DFT results

At the r²SCAN+U+rVV10 level, Tl2MnCl3F [Immm] shows a me* (DOS) of 1.2 m0, a conduction-band effective DOS at 300 K of 3.1e+19 cm⁻³, a gap to the next-higher conduction band in the same spin channel of 0.68 eV, a hole effective mass mh* of 3.9 m0, a mh* (DOS) of 4.4 m0 and an effective density of states in the valence band at 300 K of 2.3e+20 cm⁻³.
At the r2SCAN level, Rb4SrU3O12 (rubidium strontium uranium oxide) [Im-3m] shows a me* (DOS) of 21 m0, a conduction-band effective DOS at 300 K of 2.5e+21 cm⁻³, an energy difference between the first and second conduction bands of 0.00 eV, a hole effective mass mh* of 2.5 m0, a mh* (DOS) of 6.2 m0 and an effective density of states in the valence band at 300 K of 3.9e+20 cm⁻³.
At the r²SCAN+U level, CoPaO4 (cobalt protactinium oxide) [P4/nbm] shows a me* (DOS) of 13 m0, a conduction-band effective DOS at 300 K of 1.2e+21 cm⁻³, a gap to the next-higher conduction band in the same spin channel of 0.61 eV, a hole effective mass mh* of 3.2 m0, a mh* (DOS) of 3.0 m0 and an effective density of states in the valence band at 300 K of 1.3e+20 cm⁻³.
At the r²SCAN+U level, Ca2CrNbO6 (calcium chromium niobium oxide) [Fm-3m] shows a me* (DOS) of 1.7 m0, a conduction-band effective DOS at 300 K of 5.7e+19 cm⁻³, a gap to the next-higher conduction band in the same spin channel of 0.50 eV, a hole effective mass mh* of 2.3 m0, a mh* (DOS) of 3.9 m0 and an effective density of states in the valence band at 300 K of 2e+20 cm⁻³.
At the r2SCAN level, lithium zinc phosphate (LiZnPO4) [R3] shows a me* (DOS) of 0.53 m0, a conduction-band effective DOS at 300 K of 9.7e+18 cm⁻³, an energy difference between the first and second conduction bands of 2.10 eV, a hole effective mass mh* of 12 m0, a mh* (DOS) of 8.0 m0 and an effective density of states in the valence band at 300 K of 5.7e+20 cm⁻³.
According to r²SCAN+rVV10, Cs2CuBr5 (cesium copper bromide) [I4mm] has a me* (DOS) of 7.0 m0, a conduction-band effective DOS at 300 K of 4.6e+20 cm⁻³, an energy difference between the first and second conduction bands of 3.92 eV, a hole effective mass mh* of 2.1 m0, a mh* (DOS) of 3.1 m0 and an effective density of states in the valence band at 300 K of 1.4e+20 cm⁻³.
At the r2SCAN level, BeGeN2 [Pna21] shows a me* (DOS) of 0.36 m0, a conduction-band effective DOS at 300 K of 5.5e+18 cm⁻³, an energy difference between the first and second conduction bands of 1.36 eV, a hole effective mass mh* of 1.3 m0, a mh* (DOS) of 1.5 m0 and an effective density of states in the valence band at 300 K of 4.8e+19 cm⁻³.
At the r²SCAN+rVV10 level, KYP2Se6 [P212121] shows a me* (DOS) of 1.2 m0, a conduction-band effective DOS at 300 K of 3.4e+19 cm⁻³, an energy difference between the first and second conduction bands of 0.00 eV, a hole effective mass mh* of 5.6 m0, a mh* (DOS) of 5.7 m0 and an effective density of states in the valence band at 300 K of 3.5e+20 cm⁻³.
At the r2SCAN level, SrPa2N4 (strontium protactinium nitride) [Cmcm] shows a me* (DOS) of 1.2 m0, a conduction-band effective DOS at 300 K of 3.5e+19 cm⁻³, an energy difference between the first and second conduction bands of 0.21 eV, a hole effective mass mh* of 1.3 m0, a mh* (DOS) of 1.8 m0 and an effective density of states in the valence band at 300 K of 6.1e+19 cm⁻³.
According to r²SCAN+U, CeEu2TaO6 (cerium europium tantalum oxide) [P21/c] has a me* (DOS) of 1.1 m0, a conduction-band effective DOS at 300 K of 3.1e+19 cm⁻³, a gap to the next-higher conduction band in the same spin channel of 0.03 eV, a separation between the spin-up and spin-down conduction band minima of 0.01 eV, a mh* (DOS) of 31 m0 and an effective density of states in the valence band at 300 K of 4.4e+21 cm⁻³.
According to r²SCAN+U, MgV2O5 [Cmcm] has a me* (DOS) of 8.6 m0, a conduction-band effective DOS at 300 K of 6.3e+20 cm⁻³, a gap to the next-higher conduction band in the same spin channel of 0.00 eV, a hole effective mass mh* of 11 m0, a mh* (DOS) of 19 m0 and an effective density of states in the valence band at 300 K of 2e+21 cm⁻³.
At the r2SCAN level, RaFeIO6 [P312] shows a me* (DOS) of 2.3 m0, a conduction-band effective DOS at 300 K of 8.7e+19 cm⁻³, a gap to the next-higher conduction band in the same spin channel of 0.39 eV, a hole effective mass mh* of 12 m0, a mh* (DOS) of 14 m0 and an effective density of states in the valence band at 300 K of 1.3e+21 cm⁻³.